C1 Hf1 N2 Ti2(010) surface (space group Imm2, #44) (8.7 Å film) was studied in SevenNet-0 (machine-learned potential), where its surface energy equals 1.51 J/m².

As measured, Fe (Im-3m) has a mean surface energy of 1.95 J/m². Within PBE+rVV10L, the (001) surface of ferrite (Fe) (21.3 Å film) (remark: doubtful: it includes the strain energy of another functional's geometry) is found to have a surface energy of 2.98 J/m².

Within r2SCAN, the (001) surface of ferruccite (NaBF4) (space group Cmcm) (6.9 Å film) is found to have a surface energy of 0.19 J/m².

Within WC, La1 Ni1 Pt1 Si2(100) surface (space group I4mm, #107) (8.3 Å film) (remark: doubtful: it includes the strain energy of another functional's geometry) is found to have a surface energy of 1.55 J/m².

Ge1 S2(10-10) surface (space group P3221, #154) (11.5 Å film) was studied in r2SCAN (remark: doubtful: it includes the strain energy of another functional's geometry), where its surface energy equals -0.01 J/m².

B2 C1 Lu1 Ni2(100) surface (space group I4/mmm, #139) (6.8 Å film) was studied in r2SCAN (remark: doubtful: it includes the strain energy of another functional's geometry), where its surface energy equals 2.50 J/m².

The (10-11) surface of corundum-type In2O3 (space group R-3c) (4.6 Å film) was studied in PET-OMAD-S+D3(BJ) (machine-learned potential), where its surface energy equals 1.50 J/m².

Within MACE-MPA-0 (machine-learned potential), Ag2 In3(10-10) surface (space group P-3m1, #164) (12.2 Å film) is found to have a surface energy of 0.53 J/m².

Within RPBE, the (100) surface of HfCoNiSi2 (space group I-4m2) (5.5 Å film) (remark: doubtful: it includes the strain energy of another functional's geometry) is found to have a surface energy of 2.30 J/m².

The (110) surface of coloradoite (HgTe) (13.8 Å film) was studied in PBEsol, where its surface energy equals 0.19 J/m².

Within PET-OMat-S (machine-learned potential), the (001) surface of BiSeCl (space group Pnma) (11.2 Å film) is found to have a surface energy of 0.07 J/m².

Within PET-OMat-S (machine-learned potential), As2 Ba1 Co1 Cu1(100) surface (space group I-4m2, #119) (6.2 Å film) is found to have a surface energy of 0.62 J/m².